Calculated properties

Task: estimate the PBE result for a (0001) slab of WPb2 (P6222) (film thickness 12.7 Å).
Answer: surface formation energy 0.39 J/m²

Q: What does PBE give for a (1 0 0) slab of CaMnSi (P4/nmm) (film thickness 3.9 Å)?
A: The surface formation energy is 1.15 J/m².

Q: What does r2SCAN+rVV10 give for a (0 1 0) slab of TiAlAs (Fdd2) (film thickness 11.1 Å) (remark: doubtful: it includes the strain energy of another functional's geometry)?
A: The surface formation energy is 1.85 J/m².

Task: estimate the MACE-MPA-0 (machine-learned potential) result for a (1 1 0) slab of LiCrRu2 (Fm-3m) (film thickness 6.2 Å).
Answer: surface formation energy 1.84 J/m²

Task: estimate the PBEsol+U result for a (11-20) slab of TiO (titanium(II) oxide) (P-6m2) (film thickness 8.4 Å) (remark: doubtful: it includes the strain energy of another functional's geometry).
Answer: surface formation energy 2.39 J/m²

Q: What does PBEsol give for a (1 1 0) slab of RuIrZnSn (P4mm) (film thickness 4.4 Å)?
A: The surface formation energy is 1.56 J/m².

Task: estimate the r2SCAN+D4 result for a (1 1 0) slab of CuAu-type NaBi (film thickness 9.6 Å) (remark: doubtful: it includes the strain energy of another functional's geometry).
Answer: surface formation energy 0.32 J/m²

Task: estimate the LDA result for a (11-20) slab of ordered Sc0.5In0.5N (R-3m) (film thickness 6.5 Å) (remark: doubtful: it includes the strain energy of another functional's geometry).
Answer: surface formation energy 2.20 J/m²